KC2N2Br (C2/m) by DFT-HSE06 -> calculated electronic band gap 6.75 eV
MgCdZn2Se4 (Cm), Sb substituting for Se (next to 1 Cd, 1 Mg and 2 Zn), 1 in 16 by evGW@r2SCAN -> calculated maximum bandgap in the neighbourhood of the Fermi energy 1.124 eV, calculated highest occupied to lowest unoccupied eigenvalue gap 0.962 eV
ZnBeTe2 (P-4m2), Be_Te⁰, 32 atoms per supercell by DFT-PBEsol (remark: doubtful: the moment doesn't fit the electron count, so bands are partly filled on this k-mesh) -> M_tot per cell 1.853 Bohr magnetons, largest on-site spin moment 0.372 Bohr magnetons
chalcopyrite GaAgS2(1 1 0) (I-42d), 4.0 Å thick film by DFT (LDA) (remark: doubtful: it includes the strain energy of another functional's geometry) -> E_surf 0.49 J m⁻²
Ir4LaSe8 (R-3m) by TPSS -> density of electronic states g(E) within roughly 0.4 eV on either side of the Fermi level 0.454 states/eV per atom
Sn2CaTe3(10-10) (P-3m1), 15.4 Å thick film by r2SCAN+rVV10 -> E_vac − E_VBM 4.95 eV
Al2Cu3Ag2 (R3m), V_Cu⁰ (next to 6 Al and 6 Cu), 28 atoms per supercell by DFT-r2SCAN -> density of electronic states g(E) within roughly 0.4 eV on either side of the Fermi level 0.297 states/eV per atom
Zn4Pd5Zr (P4/mmm), Hg_Zn (site 2 of 2), substitution level 1/16 by DFT-PBEsol -> substitution energy 1.04 eV